Simulation summary

Pt2B(0001) [P63/mmc]/TaRuSb(110) [F-43m] interface by r2SCAN+rVV10 with HSE06 band edges (remark: this method failed a lab check: a barrier's change between two metals on one substrate) => n-type Schottky barrier height 0.58 eV, p-type Schottky barrier height 0.67 eV
Pt2Ge3(001) [Pnma]/ZrSe2(0001) [P-3m1] interface by r2SCAN+rVV10 with HSE06 band edges (remark: this method failed a lab check: a barrier's change between two metals on one substrate) => n-type Schottky barrier height 0.16 eV, p-type Schottky barrier height 0.69 eV
Re on H-terminated diamond(110) by r2SCAN with HSE06 band edges (remark: this method failed its lab check) => n-type Schottky barrier height 4.85 eV, p-type Schottky barrier height 0.44 eV
Fe(110) on a KBr(110) substrate by r2SCAN+rVV10 with HSE06 band edges => n-type Schottky barrier height 1.94 eV
Pt2Sn3/ZnO(000-1) Schottky junction by r2SCAN with HSE06 band edges (remark: this method failed its lab check) => n-type Schottky barrier height 0.54 eV, p-type Schottky barrier height 1.96 eV
Mo(110) on a LaAlO3(11−20) substrate by r2SCAN+rVV10 with HSE06 band edges => n-type Schottky barrier height 1.39 eV
ScSi(010) [Cmcm]/Ga2O3(10-11) [R-3c] interface by r2SCAN+rVV10 with HSE06 band edges (remark: this method failed a lab check: a barrier's change between two metals on one substrate) => n-type Schottky barrier height 0.41 eV, p-type Schottky barrier height 4.22 eV
Ag(001) on a MgSiN2(010) substrate by r2SCAN+rVV10 with HSE06 band edges => n-type Schottky barrier height 2.91 eV
ScSi(111) [Cmcm]/ZnSe2(110) [Pa-3] interface by r2SCAN+rVV10 with HSE06 band edges (remark: this method failed a lab check: a barrier's change between two metals on one substrate) => n-type Schottky barrier height 0.64 eV, p-type Schottky barrier height 1.01 eV
Sc/GaN(0001) Schottky junction by r2SCAN with HSE06 band edges (remark: this method failed its lab check) => n-type Schottky barrier height 1.65 eV, p-type Schottky barrier height 1.50 eV
Ag3Sb/Si(001) Schottky junction by r2SCAN with HSE06 band edges (remark: this method failed its lab check) => n-type Schottky barrier height 0.58 eV, p-type Schottky barrier height 0.54 eV
Pnma PtSi(011) on Fdd2 PtF4(110) by r2SCAN+rVV10 with HSE06 band edges (remark: this method failed a lab check: a barrier's change between two metals on one substrate) => n-type Schottky barrier height 0.73 eV, p-type Schottky barrier height 2.57 eV
NbO/AlN(000-1) Schottky junction by r2SCAN with HSE06 band edges (remark: this method failed its lab check) => n-type Schottky barrier height 1.84 eV, p-type Schottky barrier height 3.77 eV
amorphous Si0.6B0.4O0.72N0.72 on 4H-SiC by r2SCAN with hybrid band edges (remark: a learned potential made the glass; this method failed a lab check: barrier for electrons) => conduction band offset (Si0.6B0.4O0.72N0.72 relative to 4H-SiC) 2.996 eV
Fe3Si on GaP(110) by r2SCAN with HSE06 band edges (remark: this method failed a lab check: a barrier's change between two contacts on one III–V crystal; this method failed a lab check: a barrier's change between two nitrides or other such compounds on Si or Ge) => n-type Schottky barrier height 0.98 eV, p-type Schottky barrier height 1.25 eV
PtSn/GaN(0001) Schottky junction by r2SCAN with HSE06 band edges (remark: this method failed its lab check) => n-type Schottky barrier height 1.12 eV, p-type Schottky barrier height 2.03 eV